Calculated properties

first transition structure for scission of the Mo-O bond of MoO2(OH)-OMoO2OH, a molecular model of MoO3, by the F⁻ ion in water, 2 further explicit waters, etchant at 1 mol/L, a path on which the metal first binds the new group; at this point: Mo-F forms and H transfer / ωB97M-V/SMD//B3LYP-D4 / Mo–O(leaving group) Wiberg bond index 0.87 / IAO-derived charge of the molybdenum center 1.94 e / intrinsic atomic orbital (IAO) charge of the departing oxygen -0.82 e / bond order (Wiberg) of the nascent Mo–F bond 0.04